First-principles data

When AgIn3P2Se2 (P-4m2) is calculated with OFR2, the energy of formation is -0.38 eV/atom. When Lu$_3$MgO (Pmmm, orthorhombic) is calculated with SevenNet-l3i5 (machine-learned potential) (remark: doubtful: it relaxed to a cell whose proportions differ from the given one's by over 8%), the energy of formation is -1.23 eV/atom. When Al$_2$In$_4$NSbAs$_4$ (Pm, monoclinic) (uniaxial strain ∥ [100]: +1.5%, transverse dimensions constant) is calculated with r2SCAN, the energy relative to the unstrained cell is 1.957 meV/atom and the uniaxial stress, positive in tension is 1.663 GPa. When Fe6Pt4NiPd (I4/mmm) is calculated with PBEsol, the energy of mixing from Fe3Pt2Pd and Fe3Pt2Ni in the P4/mmm structure is 4.450 meV/atom, the Poisson's ratio (Hill average) is 0.296, the longitudinal speed of sound in a polycrystal is 5.173 km/s, the transverse speed of sound in a polycrystal is 2.785 km/s and the elastic Debye temperature is 393.7 K. We ran PBEsol on SrP$_6$ (Fddd, orthorhombic) and found that its energy of formation is -0.21 eV/atom. We ran r2SCAN on AgAu2Al (Cm) and found that its density is 13.14 g/cm³, its mean distance to the nearest neighbour is 2.704 Å, its lattice constant a is 9.727 Å, its lattice constant b is 3.595 Å, its lattice constant c is 4.248 Å and its β of the conventional cell is 115.8 °. When Sc$_3$S$_2$ (R$\bar{3}$m, rhombohedral) (-1.2% strain applied along the [0001] axis) is calculated with LAK, the density of states within about 0.2 eV of the Fermi level is 0.774 states/eV per atom. When Ti6AgSn2 (P-62m) is calculated with BEEF-vdW, the energy of formation is -0.06 eV/atom. We ran WC on TlSiP (R3m, rhombohedral) (remark: doubtful: it includes the strain energy of another functional's geometry) and found that its energy of formation is 0.20 eV/atom. When AgNaTe (F$\bar{4}$3m, cubic) is calculated with PBEsol, the elastic constant C44 is 15.59 GPa, the Poisson's ratio (Hill average) is 0.339, the longitudinal speed of sound in a polycrystal is 3.191 km/s, the transverse speed of sound in a polycrystal is 1.575 km/s and the elastic Debye temperature is 177.2 K. We ran vdW-DF3-opt2 on β-dialuminium titanium pentaoxide (Cmcm, orthorhombic) (+2% strain applied along the [001] axis) and found that its theoretical smallest direct gap is 3.311 eV. We ran r²SCAN+SOC on Ti3WRu4 (P4/mmm) and found that its density of states within about 0.2 eV of the Fermi level is 0.526 states/eV per atom. We ran r2SCAN on WBaS$_4$ (I4$_1$/a, tetragonal) and found that its volume is 28.9 Å³/atom. When Ag$_2$PbSe$_2$ (P$\bar{3}$m1, trigonal) is calculated with PBEsol (remark: doubtful: the gap is so narrow that the bands may be inverted), the mean electron mass is 0.11 m_e. When WMg$_2$O$_5$ (Cmcm, orthorhombic) is calculated with r²SCAN+D3(BJ)-ATM, the energy of formation is -2.68 eV/atom. We ran r2SCAN on Ti$_6$Se$_5$O (P$\bar{6}$2m, hexagonal) (remark: doubtful: the cell and its end members may not have kept one structure) and found that its energy of mixing from TiO and TiSe in the P-6m2 structure is 176.0 meV/atom. We ran AM05 on GaAgMg$_2$Te$_4$ (I$\bar{4}$2m, tetragonal) (+4.5% strain applied along the [001] axis) and found that its energy relative to the unstrained cell is 5.844 meV/atom and its uniaxial stress, positive in tension is 1.216 GPa. We ran rev-vdW-DF2 on Al$_3$RuNb$_2$ (P6$_3$/mmc, hexagonal) and found that its density of states within about 0.4 eV of the Fermi level is 0.669 states/eV per atom. When Li$_3$BrCl$_2$ (Imm2, orthorhombic) is calculated with evGW0@r²SCAN, the theoretical band gap is 8.36 eV. Measurements on BaTiO3 (P4mm) find an electronic permittivity of 5.8 (from n squared), a refractive index of 2.365 (at 546 nm) and a size of the birefringence of 0.097 (single crystal, at 450 nm). When barium metatitanate (BaTiO$_3$) (R$\bar{3}$, rhombohedral) is calculated with r2SCAN, the lowest optical phonon at the zone centre (negative if imaginary) is 110.0 cm⁻¹, the mean electronic relative permittivity is 4.523, the long-wavelength refractive index (mean over directions) is 2.127 and the birefringence (extraordinary less ordinary index) is -0.145. When CsNaCdSnS4 (I-4) is calculated with PET-OMAD-S (machine-learned potential), the bulk modulus is 27 GPa. When NbTaGe (I4mm, tetragonal) is calculated with HSE12s, the theoretical band gap is 0.00 eV. When Zn$_2$HgMgTe$_4$ (R3m, rhombohedral) is calculated with PBEsol, the energy of formation is -0.42 eV/atom. When Hf2ZrAl6 (P6/mmm) is calculated with PET-OMat-S (machine-learned potential), the volume is 17.8 Å³/atom.